Formula; Space group; System; Theory; Result
ordered Zr₀.₅Ti₀.₅B₂; P6/mmm; Nb on the Ti site, dopant: Nb, 25%; DFT-HSE06; DOS near E_F (about ±0.4 eV) 0.136 states/eV per atom
Zr₃HfSb₂As₂; P3m1; -; BEEF-vdW; DOS near E_F (about ±0.4 eV) 0.334 states/eV per atom
Ni₃Pt₂Fe₃; Pmmm; -; DFT-PBEsol; "DOS near E_F (about ±0.4 eV) 0.862 states/eV per atom; spin polarization around the Fermi energy -37.28 %; largest atomic spin magnetic moment 2.989 Bohr magnetons"
TiIrGa5; P4/mmm; Hg substituting for Ga (11-fold site), 1 in 20; DFT-PBEsol; DOS near E_F (about ±0.4 eV) 0.409 states/eV per atom
Ga₂CuTi₆; P6̄2m; neutral Ti-site vacancy (12-fold site), 27 atoms per supercell; HSE12s; DOS near E_F (about ±0.4 eV) 0.809 states/eV per atom
NbSi₄C₅; P3m1; Fe on the Nb site, on 1 of 7 sublattice sites; DFT-HSE06; "DOS near E_F (about ±0.4 eV) 0.066 states/eV per atom; total spin magnetic moment of the cell 0.000 Bohr magnetons; largest atomic spin magnetic moment 3.182 Bohr magnetons"
AlTaTi₆C₄; P6̄m2; neutral Ti-site vacancy (site 3 of 3), 48 atoms per supercell; HSE12s; DOS near E_F (about ±0.4 eV) 0.387 states/eV per atom
AlCoTi₂; I4/mmm; neutral Ti on the Co site, 32 atoms per supercell; BEEF-vdW; "DOS near E_F (about ±0.4 eV) 1.109 states/eV per atom; spin polarization around the Fermi energy 2.85 %; total spin magnetic moment of the cell 3.452 Bohr magnetons; largest atomic spin magnetic moment 0.721 Bohr magnetons"
In₅PtCa; P4/mmm; Fe on the Pt site, on 1 of 4 sublattice sites; HSEsol; "DOS near E_F (about ±0.4 eV) 0.306 states/eV per atom; spin polarization around the Fermi energy -3.30 %; total spin magnetic moment of the cell 2.498 Bohr magnetons; largest atomic spin magnetic moment 2.903 Bohr magnetons"
Ru₈Cr; I4/mmm; -; DFT-PBEsol; DOS near E_F (about ±0.4 eV) 1.152 states/eV per atom
GaTi₈C₄; I4/m; -; PBEsol+SOC; DOS near E_F (about ±0.4 eV) 0.616 states/eV per atom
Zr₂HfSe₂Te₄; P1; -; rVV10; DOS near E_F (about ±0.4 eV) 0.291 states/eV per atom